1. Sc3Ru2Ni [P4/mmm], neutral Sc-on-Ru antisite, 24-atom cell: HSE06 (remark: doubtful) average DOS within approximately ±0.4 eV of the Fermi level 0.372 states/eV per atom
2. Cd₃SnSe₄ [P4/mmm, No. 123], neutral Sn-on-Cd antisite defect (SnCd) (site 2 of 2), supercell size: 32 atoms: r2SCAN average DOS within approximately ±0.4 eV of the Fermi level 0.150 states/eV per atom
3. VRuCoSi₃ [R3m, No. 160], Cu incorporated on the Ru sublattice (Cu_Ru), 1 out of 4: r2SCAN average DOS within approximately ±0.4 eV of the Fermi level 0.545 states/eV per atom
4. YRh6Si4 [P-6m2], neutral Si vacancy (9-fold site), 33-atom cell: PBEsol average DOS within approximately ±0.4 eV of the Fermi level 0.489 states/eV per atom
5. Ti₆CoRu₇Al₂ [C2, No. 5]: HISS average DOS within approximately ±0.4 eV of the Fermi level 0.199 states/eV per atom
6. ZrMnFeP₂ [I4̄m2, No. 119]: LDA average DOS within approximately ±0.4 eV of the Fermi level 0.643 states/eV per atom
7. Ti3Pd5 [P4/mmm], Ir substituting for Ti (next to 9 Pd and 5 Ti), 1 in 12: TPSS average DOS within approximately ±0.4 eV of the Fermi level 0.690 states/eV per atom
8. NiSi [Pmmn, No. 59], Pd incorporated on the Ni sublattice (PdNi), 1 out of 16: LDA average DOS within approximately ±0.4 eV of the Fermi level 0.289 states/eV per atom
9. TiRhCu [I4mm], neutral Cu-on-Ti antisite, 27-atom cell: HISS average DOS within approximately ±0.4 eV of the Fermi level 0.271 states/eV per atom
10. W₂OF₈ [C2/m, No. 12], neutral vacancy on the F sublattice (VF) (site 3 of 3), supercell size: 33 atoms: rVV10 average DOS within approximately ±0.4 eV of the Fermi level 0.478 states/eV per atom
11. L12 Fe₃Pt [Pm3̄m, No. 221]: rev-vdW-DF2 average DOS within approximately ±0.4 eV of the Fermi level 1.215 states/eV per atom, spin polarisation in the vicinity of the Fermi level -44.05 %, largest atomic spin magnetic moment 2.653 μ_B; vs measured: ordered moment 2.7 μB (Cu3Au type, for Fe, 4.2 K, atomically ordered)
12. MnRh5Cu2 [I4/mmm], neutral Mn vacancy, 32-atom cell: LDA average DOS within approximately ±0.4 eV of the Fermi level 1.236 states/eV per atom, spin polarisation in the vicinity of the Fermi level 17.06 %, total spin moment m_s of the cell 5.863 μ_B, largest atomic spin magnetic moment 2.518 μ_B
13. YTa₂N₄ [Cmcm, No. 63], neutral interstitial C (Cᵢ), supercell size: 42 atoms: PBEsol average DOS within approximately ±0.4 eV of the Fermi level 0.037 states/eV per atom
14. ZrTa3C4 [I4/mmm]: MS-PBEl average DOS within approximately ±0.4 eV of the Fermi level 0.293 states/eV per atom
15. Ba₂Pd₃AgSb₄ [P4̄m2, No. 115], neutral native Ag interstitial (Agᵢ), supercell size: 30 atoms: OFR2 average DOS within approximately ±0.4 eV of the Fermi level 0.419 states/eV per atom
16. RbCuF₃ [Cmmm, No. 65]: r2SCAN+SOC average DOS within approximately ±0.4 eV of the Fermi level 0.286 states/eV per atom
17. Pt9ZnIn2 [P4/mmm], Ag substituting for In, 1 in 4: r2SCAN average DOS within approximately ±0.4 eV of the Fermi level 0.763 states/eV per atom
18. Mg₄Al₇Ge [C2, No. 5], distant pair: r2SCAN average DOS within approximately ±0.4 eV of the Fermi level 0.399 states/eV per atom
19. Sr2LaCoMnO7 [I4mm], neutral O vacancy (next to 1 Co), 48-atom cell: r2SCAN average DOS within approximately ±0.4 eV of the Fermi level 0.141 states/eV per atom, spin polarisation in the vicinity of the Fermi level 6.03 %, largest atomic spin magnetic moment 2.809 μ_B
20. Sn3GeSi10 [Cm], Bi substituting for Si (site 9 of 10), 1 in 50: PBEsol average DOS within approximately ±0.4 eV of the Fermi level 0.156 states/eV per atom
21. Ni3Au2CuSn6 [P-31m], neutral Au interstitial, 36-atom cell: PBEsol average DOS within approximately ±0.4 eV of the Fermi level 0.410 states/eV per atom
22. RhIn₅ [Pmma, No. 51], neutral interstitial N (Nᵢ), supercell size: 24 atoms: r2SCAN average DOS within approximately ±0.4 eV of the Fermi level 0.348 states/eV per atom
23. TiNi₆Ge [P4/mmm, No. 123]: PBEsol average DOS within approximately ±0.4 eV of the Fermi level 0.604 states/eV per atom
24. Ru₄Pt [P6₃/mmc, No. 194], Pd incorporated on the Pt sublattice (PdPt), x_Pd = 12.5%: r2SCAN+SOC average DOS within approximately ±0.4 eV of the Fermi level 0.912 states/eV per atom